Simulation summary

* wurtzite GaN [P63mc], Fe on Ga's site next to Zn on Ga's site, charge -1, spin 5/2, about Cs symmetry, nucleus: Ga with 4 N at 1.94 to 1.95 Å, 3.19 Å from the atom with the most spin: hybrid DFT (HSE06) quadrupole coupling eQVzz/h of ⁶⁹Ga -2.05 MHz, field-gradient asymmetry η 0.14, net spin on the atom (in its Voronoi cell) 0.008 electrons, net s spin on the atom (in its PAW sphere) 0.002 electrons, net p spin on the atom (in its PAW sphere) 0.004 electrons, net d spin on the atom (in its PAW sphere) 0.003 electrons